{"formula": "rhombohedral Sc2GaAlO6", "sg": "R3, no. 146", "xc": "DFT-PBE", "mean electron effective mass [electron masses]": 0.61}